formula	symmetry	system	theory	remark	calculated E_gap [eV]	experiment
Na8Mo2N4SO3	P1, No. 1	-	hybrid DFT (HSE06)	-	3.46	-
Zr2HfPdSi4	Pm, No. 6	-	DFT (r2SCAN)	-	0.00	-
WReS2Te2	P-3m1	-	DFT (LDA)	-	0.00	-
InScAl2N4	I-4m2	-	DFT (r2SCAN)	-	2.39	-
C5H5ClIN	P2_1/m, No. 11	ε_[001] = -1.5%, uniaxial	GW (G0W0 from r2SCAN)	-	4.64	-
HgGaCl4	P-1	-	r2SCAN+D3(BJ)	-	3.11	-
Sr2CoPO6	Fm-3m, No. 225	-	BLYP	-	0.00	-
purple plague (AuAl2)	-	ε_[110] = -1%, uniaxial	hybrid DFT (HSE06)	-	0.00	unstrained AuAl2 (Fm-3m): band gap = 0 eV (a metal, no gap)
boron phosphide (BP)	P6_3/mmc, No. 194	ε_biax = -0.75% in the (0001) plane	DFT (r2SCAN)	-	0.87	unstrained BP (zinc blende, F-43m): band gap = 2.02 eV (single crystal, 298 K, indirect, photo-emf at Au contact)
CHN5O3	Cc, No. 9	-	PBE0	-	5.61	-
ScZrRuIn	P4mm	-	hybrid DFT (HSE06)	-	0.00	-
carbon diselenide (CSe2)	P4_2/mnm, No. 136	-	r2SCAN+rVV10	-	2.40	-
TaV2Mo3	I4/mmm, No. 139	-	hybrid DFT (HSE06)	-	0.00	-
CsHgScF6	P312, No. 149	keeping the CsHgGaF6 lattice	SCAN0	-	6.53	-
ZrPdSi	Pnma, No. 62	(001) biaxial strain, ε∥ = +4.5%, ε⊥ = 0	HISS	-	0.00	-
FeRh2Al	P4/mmm, No. 123	120-degree spiral spin configuration	DFT (LDA)	-	0.00	-
Cu3As2O8	P-1, No. 2	ε_[100] = -2.25%, uniaxial	r2SCAN+rVV10	not the ground state	0.82	-
Bi2Si3O9	P63/m	+1.5% biaxial strain in the (10-10) plane	B3PW91	-	5.43	-
NaScW2O8	P-3m1, No. 164	-	DD-r2SCANH	-	7.32	-
TiMo7	Cmmm	-3% biaxial strain in the (100) plane, other dimensions held	DFT (r2SCAN)	-	0.00	-
wurtzite gallium(III) arsenide	P6_3mc, No. 186	shear strain of +3.6% between the [0001] and [1-100] directions	r2SCAN+D4	-	0.98	unstrained GaAs (phase not stated): band gap = 1.4 eV (direct, absorption edge)
TiMoCN	R3m, No. 160	-	DFT (LDA)	-	0.00	-
potassium ferrate(V) (K3FeO4)	I4/mmm, No. 139	-	hybrid DFT (HSE06)	-	1.14	-
orthorhombic perovskite calcium zirconium oxide	-	-	DFT (LDA)	-	3.93	-